DFT results

ZrTi3Si4 in Cm (-2% uniaxial strain along [100]) was studied in HSE06, where its density of states within about 0.2 eV of the Fermi level equals 0.249 states/eV per atom, its energy relative to the unstrained cell equals 3.595 meV/atom and its uniaxial stress, positive in tension equals -3.612 GPa.
Zn2Sc2Zr in I4/mmm (using the Mg2Sc2Zr cell parameters) was studied in TM, where its density of states within about 0.2 eV of the Fermi level equals 0.979 states/eV per atom.
La3In2Ga in P-3m1 (+1.5% uniaxial strain along [11-20], other dimensions held) was studied in HSE06, where its density of states within about 0.2 eV of the Fermi level equals 0.344 states/eV per atom, its energy relative to the unstrained cell equals 2.038 meV/atom and its uniaxial stress, positive in tension equals 1.388 GPa.
Within r2SCAN+rVV10, ReTiB2 in Amm2 is found to have a density of states within about 0.2 eV of the Fermi level of 0.402 states/eV per atom and a mean Fermi velocity of 4.949 10⁵ m/s.